The reaction Al-O + H2 → Al-H + H-O of one molecule with one Al-O bond in Al$_{3}$O$_{3}$N (amorphous) (at one 1.74 Å bond picked for a low transition state, with the attacked Al bonded to 3 O and 1 N, and the leaving O to 3 Al at angles of 117° and 126° to the bond) was studied in r2SCAN+rVV10 (remark: barely checked against measurements; a learned potential made the glass; probably about 0.2 eV too low, to judge by coupled cluster on molecules; the search is unsure in glasses with a metal; the attacked bond doesn't fully break), where its transition-state energy relative to the gas-phase molecule and pristine glass equals 1.30 eV and its activation energy E$_{a}$ from the lowest-energy pre-reaction state at the bond equals 0.71 eV.
Within PBE0-D3(BJ) on r2SCAN+rVV10 geometries, the reaction Si-N + HCl → Si-Cl + H-N of one molecule with one Si-N bond in Si$_{4}$O$_{5}$N$_{2}$ (amorphous) (at one 1.84 Å bond picked for a low product, with the attacked Si bonded to 3 O and 1 N, and the leaving N to 3 Si at angles of 110° and 142° to the bond) (remark: barely checked against measurements; a learned potential made the glass; probably about 0.2 eV too low, to judge by coupled cluster on molecules) is found to have a transition-state energy relative to the gas-phase molecule and pristine glass of 1.62 eV and an activation energy E$_{a}$ from the lowest-energy pre-reaction state at the bond of 0.07 eV.
Within rev-vdW-DF2 on r2SCAN+rVV10 geometries, the reaction Zn-O + H2 → Zn-H + H-O of one molecule with one Zn-O bond in Zn$_{2}$SiO$_{4}$ (amorphous) (lowest found in a search over such bonds) (remark: barely checked against measurements; a learned potential made the glass; probably about 0.2 eV too low, to judge by coupled cluster on molecules; the search is unsure in glasses with a metal; reducing the cations instead may be far more favourable; the attacked bond doesn't fully break; a higher saddle may lie on the way) is found to have a transition-state energy relative to the gas-phase molecule and pristine glass of 0.05 eV.
Within PBE0-D3(BJ) on r2SCAN+rVV10 geometries, the reaction Si-CH3 + HBr → Si-Br + CH4 of one molecule with one Si-CH3 bond in amorphous SiC:H dielectric whose H atomic fraction is 42% (represented by Si$_{40}$C$_{44}$H$_{60}$) (mean over 3 typical bonds) (remark: barely checked against measurements; the glass is a bond-switching model; probably about 0.2 eV too low, to judge by coupled cluster on molecules) is found to have a transition-state energy relative to the gas-phase molecule and pristine glass of 1.43 eV and an activation energy E$_{a}$ from the lowest-energy pre-reaction state at the bond of 1.43 eV.
Within rev-vdW-DF2 on r2SCAN+rVV10 geometries, the reaction Si-H + HCl → Si-Cl + H2 of one molecule with one Si-H bond in Si-rich hydrogenated amorphous silicon nitride (a-SiN:H, 13 at.% H, Si$_{52}$N$_{56}$H$_{16}$ supercell) (mean over 3 typical bonds) (remark: barely checked against measurements; the glass is a bond-switching model; probably about 0.2 eV too low, to judge by coupled cluster on molecules; many such bonds gave no path; at some sites a higher saddle may lie on the way) is found to have a transition-state energy relative to the gas-phase molecule and pristine glass of 1.33 eV and an activation energy E$_{a}$ from the lowest-energy pre-reaction state at the bond of 1.33 eV.
The reaction AsH2C(CH3)3(g) → AsHC(CH3)3* + H* (dissociative adsorption) at the two atoms of one dimer (bare As and bare As) on clean InAs(001) with the β2(2×4) reconstruction (the dimer is a top one, 2.96 nm² cell) was studied in HSE06-D3(BJ)//r2SCAN+rVV10 (remark: r2SCAN+rVV10 missed its lab check on barriers), where its E$_{TS}$ − E(separated reactants) equals 0.31 eV and its reverse activation energy from an intermediate equals 1.52 eV.
The reaction Ge-Ge + CH3OH → Ge-OCH3 + H-Ge of one molecule with one Ge-Ge bond in GeSe (amorphous) (lowest found in a search over such bonds) was studied in r2SCAN+rVV10 (remark: barely checked against measurements; a learned potential made the glass; probably about 0.2 eV too low, to judge by coupled cluster on molecules; a higher saddle may lie on the way), where its transition-state energy relative to the gas-phase molecule and pristine glass equals 1.21 eV.
Within r2SCAN on r2SCAN+rVV10 geometries, the reaction Si-O + H2 → Si-H + H-O of one molecule with one Si-O bond in amorphous SiO$_{2}$ (densified) (at one 1.65 Å bond picked for a low transition state, with the attacked Si bonded to 4 O, and the leaving O to 2 Si at an angle of 123° to the bond) (remark: barely checked against measurements; the glass is a bond-switching model; probably about 0.2 eV too low, to judge by coupled cluster on molecules) is found to have a transition-state energy relative to the gas-phase molecule and pristine glass of 1.82 eV and an activation energy E$_{a}$ from the lowest-energy pre-reaction state at the bond of 1.66 eV.